According to r2SCAN+rVV10, HoMg2S3 (P-3m1, no. 164) has a polarised reflectance contrast ΔR at 1550 nm of 80 points.